Computed values

compound, space group, case, method, result
YHf5N6, C2/m, (10-1) surface, the study of adsorption in HSE06+D4 (starting from r²SCAN's structures), E_ads of CO (HSE06+D4) -1.47 eV
ordered inverse spinel MgGa2O4, "P4122, No. 91", -, HSE06, average volume per atom 10.1 Å³/atom